Within r2SCAN + SOC, C18H22N2O10 (P-1) is found to have a valence spin splitting of 0.00 meV, a valence spin splitting coefficient α of 0.00 eV Å, a conduction spin splitting of 0.00 meV and a conduction spin splitting coefficient α of 0.00 eV Å.
Within r2SCAN + SOC, CoS3Y (Pnma) is found to have a valence spin splitting of 0.00 meV, a valence spin splitting coefficient α of 0.00 eV Å, a conduction spin splitting of 0.00 meV and a conduction spin splitting coefficient α of 0.00 eV Å.
ordered CsSr0.5Ca0.5Br3 (Fm-3m) was studied in r2SCAN + SOC, where its valence spin splitting equals 0.00 meV, its valence spin splitting coefficient α equals 0.00 eV Å, its conduction spin splitting equals 0.00 meV and its conduction spin splitting coefficient α equals 0.00 eV Å.
Within r2SCAN + SOC, LiLuCl4 (P2/c) is found to have a valence spin splitting of 0.00 meV, a valence spin splitting coefficient α of 0.00 eV Å, a conduction spin splitting of 0.00 meV and a conduction spin splitting coefficient α of 0.00 eV Å.
RaGa2Sb2O7 (R32) was studied in r2SCAN + SOC, where its valence spin splitting equals 3 meV, its valence spin splitting coefficient α equals 0.07 eV Å and its conduction spin splitting equals 10 meV.
Ca2SnO2S2 (C2/m) was studied in r2SCAN + SOC, where its valence spin splitting equals 0.00 meV, its valence spin splitting coefficient α equals 0.00 eV Å, its conduction spin splitting equals 0.00 meV and its conduction spin splitting coefficient α equals 0.00 eV Å.
Within r2SCAN + SOC, Ag2BAsS4 (Pmn21) is found to have a valence spin splitting of 6 meV and a conduction spin splitting of 5 meV.
BiBr6CsHg (P312) was studied in r2SCAN + SOC, where its valence spin splitting equals 89 meV and its conduction spin splitting equals 330 meV.
LaO6PtSb (P312) was studied in r2SCAN + SOC, where its valence spin splitting equals 120 meV and its conduction spin splitting equals 130 meV.
H9NO13Y4 (P2_1) was studied in r2SCAN + SOC, where its valence spin splitting equals 0.00 meV and its conduction spin splitting equals 0.00 meV.
In2O6Ra3 (I4/mmm) was studied in r2SCAN + SOC, where its valence spin splitting equals 0.00 meV, its valence spin splitting coefficient α equals 0.00 eV Å, its conduction spin splitting equals 0.00 meV and its conduction spin splitting coefficient α equals 0.00 eV Å.
Sn2OF2 (P21/m) was studied in r2SCAN + SOC, where its valence spin splitting equals 0.00 meV, its valence spin splitting coefficient α equals 0.00 eV Å, its conduction spin splitting equals 0.00 meV and its conduction spin splitting coefficient α equals 0.00 eV Å.
Within r2SCAN + SOC, NaO6PaSc2 (R3) is found to have a valence spin splitting of 170 meV and a conduction spin splitting of 46 meV.
Within r2SCAN + SOC, C11H17N5S2 (P-1) is found to have a valence spin splitting of 0.00 meV, a valence spin splitting coefficient α of 0.00 eV Å, a conduction spin splitting of 0.00 meV and a conduction spin splitting coefficient α of 0.00 eV Å.
Within r2SCAN + SOC, Rb2GeO2Se (C2/m) is found to have a valence spin splitting of 0.00 meV, a valence spin splitting coefficient α of 0.00 eV Å, a conduction spin splitting of 0.00 meV and a conduction spin splitting coefficient α of 0.00 eV Å.
Within r2SCAN + SOC, BH12LiN4 (Pca2_1) is found to have a valence spin splitting of 0.00 meV and a conduction spin splitting of 0.00 meV.
B3HO11Zn6 (R3c) was studied in r2SCAN + SOC, where its valence spin splitting equals 4 meV and its conduction spin splitting equals 0.00 meV.
Within r2SCAN + SOC, GaLiPo2 (I-42d) is found to have a valence spin splitting of 5 meV, a valence spin splitting coefficient α of 0.35 eV Å, a conduction spin splitting of 7 meV and a conduction spin splitting coefficient α of 0.63 eV Å.
BaGa3O7Y (Cmm2) was studied in r2SCAN + SOC, where its valence spin splitting equals 0.00 meV, its valence spin splitting coefficient α equals 0.05 eV Å and its conduction spin splitting equals 0.00 meV.
F8OSb2 (P2/c) was studied in r2SCAN + SOC, where its valence spin splitting equals 0.00 meV, its valence spin splitting coefficient α equals 0.00 eV Å, its conduction spin splitting equals 0.00 meV and its conduction spin splitting coefficient α equals 0.00 eV Å.
BiCsI6Mg (P312) was studied in r2SCAN + SOC, where its valence spin splitting equals 180 meV and its conduction spin splitting equals 260 meV.
Within r2SCAN + SOC, O6Rb2Se2Zn (R-3m) is found to have a valence spin splitting of 0.00 meV, a valence spin splitting coefficient α of 0.00 eV Å, a conduction spin splitting of 0.00 meV and a conduction spin splitting coefficient α of 0.00 eV Å.
Within r2SCAN + SOC, YTa(PO4)2(SO4) (Cc) is found to have a valence spin splitting of 0.00 meV, a conduction spin splitting of 10 meV and a conduction spin splitting coefficient α of 0.09 eV Å.
Within r2SCAN + SOC, CaCdO2 (P4/mmm) is found to have a valence spin splitting of 0.00 meV, a valence spin splitting coefficient α of 0.00 eV Å, a conduction spin splitting of 0.00 meV and a conduction spin splitting coefficient α of 0.00 eV Å.